Calculated properties

HgPbSeTe [Pmm2, No. 25]
functional: PET-OMat-S (machine-learned potential)
remark: without LO-TO splitting
highest optical phonon frequency at Γ: 125 1/cm